DFT results

| crystal | symmetry | functional | formation energy [eV/atom] | measured |
|---|---|---|---|---|
| gamma-CoO₆V₂ | P1̄, No. 2 | r²SCAN+U | -2.1 | - |
| GeSc₂Se₄ | R3̄m, No. 166 | r2SCAN | -1.4 | - |
| Ag₄AlCd₄Ga₃Se₆Te₆ | P2, No. 3 | r2SCAN | -0.5 | - |
| BeCo₂O₄ | P6₃mc, No. 186 | r2SCAN | -1.8 | - |
| C₂W₃ | R3̄c, No. 167 | r2SCAN | 0.1 | - |
| AlLuO₆Te | P312, No. 149 | HSE06 | -2.4 | - |
| La₆OsTe₂ | P6̄2m, No. 189 | r²SCAN+rVV10 | -0.9 | - |
| S₃SbY | Pnma, No. 62 | HSE06+D3 | -1.3 | - |
| Ga₂Li | R3̄m, No. 166 | r2SCAN | -0.2 | - |
| Sr2LaBiAlO4 | P4/nmm | r2SCAN | -2.9 | - |
| AuBr | F-43m | r²SCAN+rVV10 | 0.2 | AuBr (phase not stated): formation enthalpy = -14.2 kJ/mol (298 K) |
| Be₂Ni₂P | P3̄m1, No. 164 | r2SCAN | -0.3 | - |
| orthorhombic ZnSiN2 | Pna21 | r2SCAN | -1.0 | - |
| Ag₇SeTl | I4/mmm, No. 139 | r²SCAN+rVV10 | -0.1 | - |
| Se₃Te | P3₁21, No. 152 | r2SCAN | 0.0 | - |
| O₂TeTi₂ | I4/mmm, No. 139 | r²SCAN+U | -2.2 | - |